{"compound": "C49 zirconium disilicide", "system": "at 12 GPa", "method": "DFT-r2SCAN", "density of electronic states g(E) within roughly 0.2 eV on either side of the Fermi level [states/eV per atom]": 0.178}
{"compound": "AlCuRu", "space_group": "I4mm", "method": "r2SCAN+rVV10", "density of electronic states g(E) within roughly 0.2 eV on either side of the Fermi level [states/eV per atom]": 0.953, "average band velocity magnitude at EF [10⁵ m/s]": 3.002, "direction-averaged ωp [eV]": 4.823, "basal-plane Drude plasma energy ħω_p [eV]": 5.110, "ωp ∥ c [eV]": 4.192, "orientation-averaged ρλ product [10⁻¹⁶ Ω m²]": 7.713}
{"compound": "Fe2LaSbAs", "space_group": "Cmcm", "method": "HISS", "remark": "doubtful: the cell isn't fully relaxed", "density of electronic states g(E) within roughly 0.2 eV on either side of the Fermi level [states/eV per atom]": 0.305, "spin polarisation in the vicinity of the Fermi level [%]": -37.55, "largest atomic spin magnetic moment [Bohr magnetons]": 3.281}
{"compound": "Ga5FeHf", "space_group": "P4/mmm", "method": "LAK", "density of electronic states g(E) within roughly 0.2 eV on either side of the Fermi level [states/eV per atom]": 0.326}